Simulation summary

At the HSE06 level, Ni2ZrSnO6 (R3) (FM ordering) (remark: doubtful: it includes the strain energy of another functional's geometry) shows a formation energy from the elements of -2.2 eV/atom.
According to PBEsol, Pb2CaB6O12 (R-3) has a formation energy from the elements of -2.4 eV/atom.
According to r2SCAN, HfCrPt6 (P4/mmm) has a formation energy from the elements of -0.7 eV/atom.
At the LDA level, CdSn4Se5 (I4/mmm) (remark: doubtful: it includes the strain energy of another functional's geometry) shows a formation energy from the elements of -0.5 eV/atom.
At the r2SCAN level, AlSiO3 (P-31m) shows a formation energy from the elements of -2.9 eV/atom.
According to SevenNet-l3i5 (machine-learned potential), NaUO4 (R-3m) has a formation energy from the elements of -2.4 eV/atom.
According to LDA, C10H10I4N2Zn (P21/c) (remark: doubtful: it includes the strain energy of another functional's geometry) has a formation energy from the elements of -0.2 eV/atom.
At the r²SCAN+SOC level, CuIn2AsSe2 (I-4m2) shows a formation energy from the elements of -0.5 eV/atom.
According to PET-MAD-S 1.6 (machine-learned potential), Cu2AlGaSSe3 (P1) has a formation energy from the elements of -0.7 eV/atom.
At the SCAN level, ZrAuIn (P-43m) (remark: doubtful: it includes the strain energy of another functional's geometry) shows a formation energy from the elements of -0.5 eV/atom.
According to r2SCAN, Mg3ZnHf4Co6 (Pm) has a formation energy from the elements of 0.0 eV/atom.
According to rMS-RPBEl, Ti5In3 (Cmmm) has a formation energy from the elements of -0.2 eV/atom.
At the MS-B86bl level, C3H5AuClN (P2_1/m) (remark: doubtful: it includes the strain energy of another functional's geometry) shows a formation energy from the elements of -0.1 eV/atom.
At the TPSS level, Pt2PdSe6 (P-31c) (remark: doubtful: it includes the strain energy of another functional's geometry) shows a formation energy from the elements of -0.3 eV/atom.
According to PBEsol, RhNiCuAl (Pmmm) has a formation energy from the elements of -0.5 eV/atom.
At the r²SCAN+D3(BJ) level, TiTe3 (P2_1/m) shows a formation energy from the elements of -0.6 eV/atom.
According to rev-vdW-DF2, C2HgN2O2 (C2/m) has a formation energy from the elements of -0.3 eV/atom.
At the MS-B86bl level, Mo3Cd (Pm-3n) shows a formation energy from the elements of 0.4 eV/atom.
At the HSE06 level, Ta2SnTe6 (C2/m) (remark: doubtful: it includes the strain energy of another functional's geometry) shows a formation energy from the elements of -0.3 eV/atom.
According to PET-OMat-S (machine-learned potential), PbMgSeTe (P4mm) has a formation energy from the elements of -0.6 eV/atom.
At the vdW-DF2 level, Ti2Sn2SSe7 (P3m1) (remark: doubtful: it includes the strain energy of another functional's geometry) shows a formation energy from the elements of -0.4 eV/atom.
At the SevenNet-l3i5 (machine-learned potential) level, Ni2AgSn (Ama2) shows a formation energy from the elements of 0.0 eV/atom.
At the MS0 level, In5GaP2As4 (P4mm) (remark: doubtful: it includes the strain energy of another functional's geometry) shows a formation energy from the elements of 0.0 eV/atom.
At the OFR2 level, Sc2AgZn (Cmcm) (remark: doubtful: it includes the strain energy of another functional's geometry) shows a formation energy from the elements of -0.3 eV/atom.
At the PET-OMat-S (machine-learned potential) level, Co5Ge3 (Cmmm) shows a formation energy from the elements of -0.1 eV/atom.
According to SCAN+rVV10, KCuMnCl6 (P312) (remark: doubtful: it includes the strain energy of another functional's geometry) has a formation energy from the elements of -1.3 eV/atom.
According to HSE06, YIr2Ge2 (P4/nmm) has a formation energy from the elements of -0.9 eV/atom.
At the PET-OMAD-S (machine-learned potential) level, CsAgBr2I (I4/mmm) shows a formation energy from the elements of -1.0 eV/atom.
According to OFR2, In7AlAs8 (Pmmm) (remark: doubtful: it includes the strain energy of another functional's geometry) has a formation energy from the elements of -0.1 eV/atom.
At the OFR2 level, Sr2Ni4Mg3Zn3 (P6/mmm) shows a formation energy from the elements of -0.1 eV/atom.
According to TM, PbZnOTe (P63mc) (remark: doubtful: the cell isn't fully relaxed) has a formation energy from the elements of -0.8 eV/atom.
At the MACE-MPA-0 (machine-learned potential) level, IrRh2Fe3Pd2 (Fmmm) shows a formation energy from the elements of 0.0 eV/atom.